First-principles data

formula & symmetry & system & method & remark & result \\
\hline
tetragonal AlMg3Sr4(110) & P4/mmm, tetragonal & film thickness 11.4 Å & r2SCAN+rVV10 & doubtful & density of states within about 0.2 eV of the Fermi level 0.965 states/eV per atom \\
SrPbTa2O7 & C2 & - & WC & - & mean electron effective mass 0.94 electron masses \\